CoIr2Al3 (No. 123) / DFT (r2SCAN) (remark: metallic, and in good metals electrons carry most of the heat) / bulk-to-shear modulus ratio: 1.66 / longitudinal sound velocity v_L: 6.02 km s⁻¹ / transverse wave speed c_T: 3.48 km s⁻¹ / average sound velocity: 3.86 km s⁻¹ / Debye temperature θ_D: 492 K / lower limit of lattice thermal conductivity: 1.3 W/(m K)
IrSi3P3 (No. 1) / r2SCAN + spin-orbit coupling / spin splitting of the valence band: 47 meV / spin-splitting energy ΔE (CB): 30 meV
TlAcI4 (No. 12) / r2SCAN+rVV10 / average electron effective mass: 0.82 m₀
SrMgGe2O6 (No. 15) / DFT (r2SCAN) / effective mass of electrons at an angle of 4° to the crystallographic c axis: 0.35 m₀ / electron effective mass m_e* along the b direction: 0.47 m₀ / effective electron mass at 4° to the a* axis: 0.48 m₀
C10H13ClN6O3 (No. 2) / r2SCAN+rVV10 / average electron effective mass: 6.70 m₀
MoMnPd4 (P4/mmm) / DFT (r2SCAN) / second-order elastic constant C11: 322 GPa / second-order elastic constant C12: 86.7 GPa / second-order elastic constant C13: 147 GPa / second-order elastic constant C33: 260 GPa / second-order elastic constant C44: 100 GPa / second-order elastic constant C66: 45.4 GPa
Eu5In2Sb6 (No. 55) / r2SCAN+U / Curie–Weiss temperature: -14 K
U2Np3O10 (No. 2) / r2SCAN+U / average electron effective mass: 5.60 m₀
VZnSn4 (P4/mcc) / DFT (r2SCAN) (remark: With all its spins parallel, the crystal lies 40 meV per spin above this order in r2SCAN, which is far less than in the model. So its spins don't follow the model, and none of these values can be relied on) / mean V spin magnetic moment including the spin polarization it induces: 1.58 Bohr magnetons
Pt3Bi2S2 (No. 199) / DFT (r2SCAN) / unscreened Drude plasma frequency ħω_p: 3.03 eV / lowest plasmon energy ħω_pl: 19.19 eV / absorptance averaged over the solar spectrum in the opaque limit: 47 % / T_lum (film thickness 10 nm): 26 % / absorptive part ε_2 of the interband dielectric function averaged from 800 to 2500 nm: 33
Mg8RhZn2 (C2/m) / DFT (r2SCAN) / color coordinate L*: 88 / redness (a*): -1 / CIELAB b*: -1 / chroma (C*_ab): 2
Li3Sc3ZrS8 (No. 166) / DFT (r2SCAN) / formation energy per atom: -1.98 eV atom⁻¹